RPBE//r²SCAN+rVV10 gives the reaction O-H* + SiMe(NMe2)3 → O-SiMe(NMe2)2* + HNMe2 (first ligand exchange) on SiO₂(101) (α-cristobalite, 4.9 single silanols/nm²) (1.63 nm² supercell) (remark: not checked against measurements) an adsorption energy E_ads of the reactant (negative = exothermic) of 0.14 eV, a net energy change from isolated reactants to isolated products of -0.63 eV, a net energy change from isolated reactants to isolated products at the most favorable site examined of -0.75 eV, an energy change on going from infinitely separated reactants to surface-bound products, before any desorb of -0.42 eV and a ΔE_des (gaseous product) of -0.21 eV.